r²SCAN gives orthorhombic Ba1 Ga4 O8 Sr1 (space group Imm2, orthorhombic) (calculated at 300 K) a lattice thermal conductivity κL in the a direction of 2.4 W/m-K, a lattice thermal conductivity κl in the b direction of 2.2 W/m-K and a κL along c of 2.3 W/m-K.
r2SCAN+rVV10 predicts that monoclinic P1 Sc1 Se4 (space group C2/m, monoclinic) (calculated at 300 K) has a κL of 1.8 W/m-K, a κL (isotopically pure) of 1.9 W/m-K, a lattice thermal conductivity κL for 100 nm grains of 1.4 W/m-K, a lattice heat diffusivity of 1.2 mm²/s, a volumetric heat capacity at constant volume of 1.47 MJ/(m³ K) and a heat-capacity-weighted mean anharmonic linewidth relative to frequency (%) of 1.6.
r2SCAN+rVV10 gives triclinic Ga1 P1 S1 Se3 (space group P1, triclinic) (calculated at 300 K) a κL of 4.4 W/m-K, a κL (isotopically pure) of 4.5 W/m-K, a lattice thermal conductivity κL for 100 nm grains of 2.7 W/m-K, a lattice heat diffusivity of 3.0 mm²/s, a volumetric heat capacity at constant volume of 1.50 MJ/(m³ K) and a heat-capacity-weighted mean anharmonic linewidth relative to frequency (%) of 0.98.
r2SCAN+U gives rhombohedral B7 Co3 I1 O13 (space group R3c, rhombohedral) (calculated at 600 K) a lattice thermal conductivity κL in the a direction of 3.4 W/m-K, a lattice thermal conductivity κl in the b direction of 3.4 W/m-K and a κL along c of 4.4 W/m-K.
r2SCAN+rVV10 gives tetragonal Al2 Sr1 Te4 (space group P4/nbm, tetragonal) (calculated at 300 K) a κL of 2.1 W/m-K, a κL (isotopically pure) of 2.1 W/m-K, a lattice thermal conductivity κL for 100 nm grains of 1.5 W/m-K, a lattice heat diffusivity of 1.8 mm²/s, a volumetric heat capacity at constant volume of 1.18 MJ/(m³ K) and a heat-capacity-weighted mean anharmonic linewidth relative to frequency (%) of 1.2.
r²SCAN gives IrPTe (space group Pbca) (at 300 K) a κL of 25 W/m-K, a κL (isotopically pure) of 27 W/m-K, a lattice thermal conductivity κL for 100 nm grains of 11 W/m-K, a lattice heat diffusivity of 13 mm²/s, a volumetric heat capacity at constant volume of 1.96 MJ/(m³ K) and a heat-capacity-weighted mean anharmonic linewidth relative to frequency (%) of 0.20.
r²SCAN predicts that rhombohedral B6 Cd1 O18 Sn1 Sr6 (space group R-3, rhombohedral) (calculated at 300 K) has a κL of 1.9 W/m-K, a κL (isotopically pure) of 1.9 W/m-K, a lattice thermal conductivity κL for 100 nm grains of 1.5 W/m-K, a lattice heat diffusivity of 0.82 mm²/s, a volumetric heat capacity at constant volume of 2.27 MJ/(m³ K) and a heat-capacity-weighted mean anharmonic linewidth relative to frequency (%) of 3.3.
r²SCAN gives hexagonal perovskite Ba3ZnRu2O9 (calculated at 600 K) a κL of 1.7 W/m-K, a κL (isotopically pure) of 1.7 W/m-K, a lattice thermal conductivity κL for 100 nm grains of 1.5 W/m-K, a lattice heat diffusivity of 0.59 mm²/s, a volumetric heat capacity at constant volume of 2.86 MJ/(m³ K) and a heat-capacity-weighted mean anharmonic linewidth relative to frequency (%) of 5.3.